Calculated properties

1. electron-impact dissociative attachment of SnH₂F gas forming SnH₂ and F⁻: B2GP-PLYP-D3(BJ)//ωB97X-D3(BJ) (remark: not checked against measurements) thermochemical onset at 0 K 0.48 eV
2. zirconium nitride ZrN (Fm-3m), Ni diffusion by exchange with a vacancy, on Zr's site, paired with a vacancy of Zr: RPBE on r2SCAN geometries (remark: not checked against measurements) solute–vacancy binding energy (positive = attractive) 0.02 eV
3. dissociation of adsorbed NH₃ into adsorbed NH₂ and H on Br-precovered Mo(110) (6.2 Br atoms per nm²), 1.12 nm² cell: optB88-vdW//rev-vdW-DF2 (remark: the same calculation in rev-vdW-DF2 missed its lab check on clean surfaces' barriers; any barrier to entering the layer is left out) apparent activation energy relative to the gas-phase reactant -0.08 eV
4. Al-substituting Zr at the [001] symmetric tilt Σ5 (310) grain boundary in CsCl-type NiAl, one solute atom per 0.78 nm²: DFT (r2SCAN) (remark: not checked against measurements; the host has moments that may be an artifact) change in Griffith work of interfacial separation per solute atom (Rice-Wang, negative if embrittling), solute kept at the site where cleavage finds it 0.22 eV, ΔW_sep (solute at its as-cleaved surface site) 0.05 J/m^2, free surface segregation energy E_seg (bulk NiAl substitutional reference, solute not moved from its as-cleaved site, exothermic negative) -0.77 eV
5. Si(100)-(2×1), with one H on each dimer atom, one impact of a neutral 25 eV Ar atom, incident along the normal, on a line that passes 0.35 Å from H 1.4 Å above the top and 0.28 Å from Si at the top, slab at 0 K, depths below the host's highest atom, negative above it: r2SCAN molecular dynamics (remark: one trajectory, not a mean) kinetic energy (KE) of the bombarding particle after 1.2 fs 25.00 eV, kinetic energy (KE) of the bombarding particle after 7.1 fs 24.86 eV, kinetic energy (KE) of the bombarding particle after 13.1 fs 23.81 eV, kinetic energy (KE) of the bombarding particle after 19.6 fs 20.01 eV, kinetic energy (KE) of the bombarding particle after 26 fs 16.64 eV, kinetic energy (KE) of the bombarding particle after 33.2 fs 7.36 eV
6. the reaction O2* → 2 O* on Ni-terminated δ-Ni2Si(100) (axes b < a < c): r2SCAN+rVV10//rev-vdW-DF2 (remark: the same calculation in rev-vdW-DF2 missed its lab check; it probably has a faster way to split) E_TS − E_IS, with the adsorbed reactant as initial state 0.17 eV, apparent activation energy relative to the gas-phase reactant -1.59 eV
7. Ti-Al compound TiAl (P4/mmm), O interstitial, under 1 bar each of H2O and H2, if no compound forms: RPBE on rescaled r2SCAN geometries (remark: not checked against measurements; run without spin, though r2SCAN would give the crystal moments; beyond the dilute limit, so only a formal value) log10 of the oxygen solubility (atoms per host atom) at 100 °C 9.1, log10 of the oxygen solubility (atoms per host atom) at 400 °C 4.1, log10 of the oxygen solubility (atoms per host atom) at 800 °C 1.9
8. Ir(cyclo[CCHCHCHCH])(CO)2 adsorbed on Si-terminated IrSi(011) (axes b < a < c): r2SCAN+rVV10//rev-vdW-DF2 (remark: the same calculation in rev-vdW-DF2 missed its lab check) formation energy referenced to solid Ir and gas-phase CH₄, H₂O and H₂ 8.82 eV
9. magnesium ruthenium boride Mg₂Ru₅B₄ (Pbam), r2SCAN structure, axes c < a < b: LAK v_F (Fermi-surface average) 3.65 ×10⁵ m/s
10. one Zr adatom on a free-standing one-layer h-BN sheet with a single B vacancy whose 3 rim atoms are O in place of the host atoms: r2SCAN+rVV10 (remark: this method missed its lab check; the highest hop lies on one face, not in the crossing) energy of the transition state for crossing the sheet, with the free atom as zero -0.04 eV, formation energy of the pass-through transition state, referenced to bulk Zr 5.92 eV, energy of the penetration transition state referenced to the adatom on the pristine sheet 0.98 eV
11. amorphous HfO₂ with 6.7 OH/nm², reaction HfCl4 → HfCl3* + Cl* at a full inhibitor layer of (dimethylamino)trimethylsilane (bound by SiMe3(NMe2) + H* → SiC3H9* + C2H7N; 2.5 per nm²), less one molecule per cell,, 1.19 nm² cell, gas at 10 Pa: transition-state theory on optB88-vdW//r2SCAN+rVV10 (remark: not checked against measurements; an unconfirmed saddle; in the adsorbed product the ligand only bridges to the surface; one patch of a glass that a learned potential made; the product can fall back, so it assumes a further step that takes 1 s; with estimated vibrations) log10 of the net rate per site in s⁻¹ at 150 °C, ignoring competing reactions -4.3, log10 of the net rate per site in s⁻¹ at 250 °C, ignoring competing reactions -3.3, log10 of the net rate per site in s⁻¹ at 350 °C, ignoring competing reactions -2.7
12. Si-N bond-breaking step in wet etching of hydrogen-rich nitride or polysilazane by aqueous HF₂⁻ (cluster model SiH(NH₂)₂-NHSiH₃), 3 further explicit waters, etchant at 1 mol/L, an alternative to the lowest path found, associative path: r2SCAN-D4/SMD//B3LYP-D4 (remark: this method missed its lab check; ωB97M-V's Si-N barriers are far below those from measured etch rates) ΔG‡(25 °C, largest rise from reactants or any earlier minimum) 79.8 kJ mol⁻¹
13. amorphous In-Ga-Zn oxide (In:Ga:Zn = 3:1:1), Zn atom (bonded to 4 O; 3.40 Å from the defect) at an O vacancy holding one H (charge +1; as H on metal; the missing O was bonded to 3 In; nearest metals In at 2.0 Å, In at 2.1 Å, In at 2.2 Å, In at 3.2 Å and Ga at 3.6 Å): DFT (r2SCAN) (remark: such values missed their lab check; a learned potential made the glass) ⁶⁷Zn quadrupole coupling constant (C_Q) 21.4 MHz, EFG tensor asymmetry 0.43
14. gas-phase dissociative ionization e⁻ + TaMeCl2 → TaCl2 + CH3⁺ + 2 e⁻: ωB97M-V//ωB97X-D3(BJ) (remark: not checked against measurements; a ground state's spin is unsure) thermochemical onset at 0 K 12.85 eV
15. gaseous TiClBr2, name: dibromochlorotitanium: ωB97M-V without VV10//ωB97X-D3(BJ) (remark: not checked against measurements) rotationally averaged electronic polarisability in the static limit 13.8 Å³
16. +2 charged peroxide defect (self-trapped holes) in melt-quenched amorphous InGaZnO₄ (3 K/ps), on atoms within a few Å of an O site at the top of the valence band, originally bonded to Ga at 1.82 Å, Zn at 1.89 Å, Zn at 1.90 Å: DFT (r2SCAN) (remark: a learned potential made the glass; not checked against measurements, and a related check on crystals missed; one site in one model) (0/+2) charge transition level below the CBM 1.55 eV, (0/+2) charge transition level above the VBM 0.01 eV
17. gas-phase dissociation n-C3F7OCF=CF2⁻ → CF2OCFCF2 + C2F5⁻, parent molecule: perfluoro(propyl vinyl ether): ωB97M-V//ωB97X-D3(BJ) (remark: not checked against measurements) ΔE of dissociation at 0 K 2.44 eV
18. α-AlF₃(01-12), six-coordinated site, ligand transfer F* + Al(CH3)3 → CH3* + AlF(CH3)2, which hands CH3 to a top Al atom (originally bonded to 6 F), 1.92 nm² cell: r2SCAN+rVV10 (remark: not checked against measurements) energy of adsorption before the reaction step (negative if bound) -1.93 eV, ΔE_r from isolated reactants to desorbed products -0.01 eV, reaction energy from the separated reactants to the adsorbed products, before desorption -2.05 eV, reaction energy of the product desorption step 2.04 eV
19. the reaction cyclo[CCCH2CH2CCCH2CH]* + O* → cyclo[CCCH2CH2CCCHCH]* + OH* on Ru(0001): r2SCAN+rVV10//rev-vdW-DF2 (remark: not checked against measurements) surface reaction energy ΔE, each adsorbate in its own cell 0.50 eV
20. polar orthorhombic (Pca21) ZrO2 with Ba on 3.12% of the cation sites and compensating vacancies on 1.56% of the O sites, clamped to the polar phase's (111) plane at -2% biaxial strain, in its own lowest orientation, one quasi-random Zr31BaO63 cell: DFT-LDA (remark: not checked against measurements) shortest lattice parameter of the pseudocubic cell 4.981 Å, intermediate edge length of the pseudocubic cell 5.016 Å, pseudocubic long-axis length 5.189 Å
21. wurtzite GaN with Sc on 50% of the cation sites, (0001) film at +2% biaxial strain, one quasi-random Ga24Sc24N48 cell, lowest unconstrained path found for polarization reversal in 48 formula units: r2SCAN+rVV10 volume per cation at the transition state 24.90 Å³, saddle-point c/a ratio 1.400, calculated energy gap (at the transition state) 2.3 eV
22. an adlayer of CH3 on Si-terminated NiSi2(111), 1.15 nm² cell: optB88-vdW//rev-vdW-DF2 (remark: not checked against measurements; the surface itself rearranges) coverage-averaged adsorption energy at 8.7/nm², per adsorbate, negative when stable -2.32 eV, coverage-averaged adsorption energy at 9.5/nm², per adsorbate, negative when stable -2.15 eV
23. interstitial N₂ in amorphous In-Ga-O (In:Ga = 1:5), at a site beside a void where it rests at charge 0 as an N2 molecule, with N bonded to no metal, and N bonded to no metal, Fermi level at the conduction band minimum, against N2 gas: HISS (remark: a learned potential made the glass; not checked against measurements; without dispersion; one site in one model) ΔE_f (charge 0) 1.07 eV
24. elementary step Mo(NH₂)Cl₄* → Mo(NH)Cl₄* + H* on β-Mo₂N(001) (Mo/N termination): rev-vdW-DF2 (remark: this method missed its lab check) E_TS − E_IS, with the adsorbed reactant as initial state 1.28 eV